First-principles data

TiNi4Cu [F-43m], substitutional hafnium on the titanium site (Hf_Ti), 1/4 substitution; PBEsol+DMFT; largest lasting moment of a d shell in the paramagnet 0.097 μB; largest instantaneous moment of a d shell 1.628 μB
BaZnAlSi2 [I-4m2]; HSEsol; calculated band gap 0.0 eV
Hf3Co3Ga [Cmcm], neutral hafnium-site vacancy (V_Hf) (6-fold site), 42-atom supercell, referenced to the pure elements; r2SCAN meta-GGA; formation energy 3.5 eV
Ti3Ru2Pt [P4/mmm]; DFT (PBEsol); volume 15 Å³/atom
(110) chalcopyrite zinc germanium nitride surface, 9.6 Å thick film; HSE06 hybrid DFT; mean distance to the nearest neighbour 1.859 Å; distance between the film's outermost nuclei 8.464 Å; shortest distance between two atoms 1.736 Å
Mg3Y3Pt2Al [P31m]; r2SCAN meta-GGA; density of states within about 0.4 eV of the Fermi level 0.660 states/eV per atom
(100) Ca3PdZn8 surface [C2/m], 4.4 Å thick film; optB88-vdW; work function 2.4 eV
Se2PtS6 [C2/m]; PET-MAD-S 1.6+D3(BJ) (machine-learned potential); volume 20 Å³/atom
Nb3Mo2Ru [Cmmm], (010) surface, 20.2 Å film; GAM; density of states within about 0.2 eV of the Fermi level 0.725 states/eV per atom
(101) Nb2PdSi2 surface [P4/mbm], 12.7 Å thick film; HSE06 hybrid DFT (remark: doubtful: it includes the strain energy of another functional's geometry); surface energy 2.5 J/m2
ordered ZrS1.75Se0.25, substitutional iodine on the sulfur site (I_S) (site 3 of 3) in a sheet, 1/21 substitution; HSE06 hybrid DFT (remark: doubtful: the k-mesh, or the interpolation on it, may be too coarse); work function 5.2 eV
(10-10) GaAl5 surface [P-3m1], 9.9 Å thick film; PET-OMat-S (machine-learned potential); surface energy 0.8 J/m2
(101) Sr2SbBr surface [I41/amd], 11.6 Å thick film; HSE06 hybrid DFT; calculated band gap 1.8 eV
AlGeP [P3m1], (11-20) surface, 9.8 Å film; TM; calculated band gap 0.4 eV
LuH3 (lutetium trihydride) [P-3c1], neutral hydrogen-site vacancy (V_H) (next to 9 H and 3 Lu), 24-atom supercell, H-rich conditions; SevenNet-l3i5 (machine-learned potential) (remark: doubtful); formation energy 0.8 eV
ordered Zr0.5Ti0.5SnSe4 [P3m1]; optB86b-vdW; calculated gap between filled and empty levels 0.085 eV
(010) ordered AgTe0.5S1.5 surface [Cc], 17.0 Å thick film; DFT (PBEsol); calculated band gap 1.0 eV
WMn2Si [Fm-3m], substitutional niobium on the tungsten site (Nb_W), 1/8 substitution; HSE06 hybrid DFT; density of states within about 0.4 eV of the Fermi level 0.422 states/eV per atom
LaAu2ZnGa [I-4m2], (100) surface, 6.5 Å film; HSE06 hybrid DFT; density of states within about 0.2 eV of the Fermi level 0.512 states/eV per atom
MgCN2 (magnesium cyanamide) [P63/mmc], (11-20) slab, 6.5 Å thick film; HSE06 hybrid DFT; calculated smallest direct gap 4.674 eV
CsCl-type ruthenium aluminide, substitutional niobium on the aluminum site (Nb_Al), 1/16 substitution; r2SCAN meta-GGA; substitution energy -0.2 eV
CdZn6Te7 [R3m], substitutional chlorine on the tellurium site (Cl_Te) (site 6 of 7), 4.76% Cl substitution; HSE06 hybrid DFT; calculated widest gap near the Fermi level 1.325 eV; calculated gap between filled and empty levels 0.000 eV
BaZrAs2O8 [C2/m], substitutional germanium on the arsenic site (Ge_As), 1/8 substitution; HSE06 hybrid DFT; calculated widest gap near the Fermi level 3.286 eV; calculated gap between filled and empty levels 2.598 eV; net spin moment of the cell 1 μB; largest spin moment on one atom 0.795 μB
Ba2SnTe3 [C2/c]; DFT (PBEsol); lowest optical phonon at the zone centre (negative if imaginary) 31.34 cm⁻¹